DFT results

Compound	Symmetry	System	Method	Remark	Surface energy [J/m²]
Ir2Pd3	R-3m	(10-11) surface, 9.4 Å film	SevenNet-l3i5 (machine-learned potential)	-	1.42
Cd₂SnS₂Se (112̄0)	P3m1	t_film = 7.9 Å	WC	doubtful: it includes the strain energy of another functional's geometry	0.48
AgCu₄ (001)	C2/m	t_film = 12.4 Å	MS1	doubtful: it includes the strain energy of another functional's geometry	1.66
Sc3SeS2	Immm	(100) surface, 7.4 Å film	r2SCAN+SOC	doubtful: it includes the strain energy of another functional's geometry	1.04
Mg2LaY2	Cmcm	(001) surface, 11.0 Å film	PBEsol	-	0.96
SnGeO4	I41md	(110) surface, 9.2 Å film	SevenNet-l3i5+D3(BJ) (machine-learned potential)	-	1.15
HfZrTi2N4	R-3m	(11-20) surface, 6.2 Å film	r2SCAN	-	2.92
AgHg₂AlSe₄ (100)	I4̄2m	t_film = 9.0 Å	rMS-RPBEl	doubtful: it includes the strain energy of another functional's geometry	0.10
Pd2CuAl	I4/mmm	(100) surface, 12.0 Å film	r2SCAN+D3(BJ)-ATM	-	1.94
Ti5Ge	Cmmm	(100) surface, 3.9 Å film	HISS	doubtful: it includes the strain energy of another functional's geometry	1.84
SrNiSi₂ (112̄0)	R3m	t_film = 7.8 Å	r2SCAN	-	0.92
NaNdSe2	R-3m	(11-20) surface, 6.3 Å film	PBEsol	-	0.76
Sr₆S₅Se (010)	C2/m	t_film = 19.1 Å	PBEsol	-	0.91
IrSbS (010)	Pca2₁	t_film = 18.1 Å	r2SCAN+rVV10	-	1.88
LaIrAuGa2	P4/nmm	(100) surface, 8.6 Å film	vdW-DF-C09	doubtful: it includes the strain energy of another functional's geometry	1.41
WMo₉ (110)	P4/mmm	t_film = 6.6 Å	r2SCAN	-	3.15
Hf₃ZrFe₄ (110)	P4/mmm	t_film = 6.6 Å	PBEsol	-	2.46
NbNi₂ (001)	I4/mmm	t_film = 7.8 Å	LDA	doubtful: it includes the strain energy of another functional's geometry	2.83
Zr4Al	I4/m	(001) surface, 4.2 Å film	optB88-vdW	doubtful: it includes the strain energy of another functional's geometry	1.63
Pb₄CdS₃Se₂ (100)	I4mm	t_film = 8.4 Å	PET-MAD-S 1.6 (machine-learned potential)	-	0.24
ScRhAs (101̄0)	P6̄2m	t_film = 22.7 Å	r2SCAN	-	1.65
CoAgCu₂ (112̄0)	R3m	t_film = 6.5 Å	HSE06	doubtful: it includes the strain energy of another functional's geometry	1.00
LaZn4	Cmcm	(110) surface, 21.3 Å film	r2SCAN+SOC	doubtful: it includes the strain energy of another functional's geometry	1.05
MgYPd₄Sn₂ (112̄0)	R3̄m	t_film = 11.5 Å	r2SCAN+D3(BJ)-ATM	doubtful: it includes the strain energy of another functional's geometry	1.22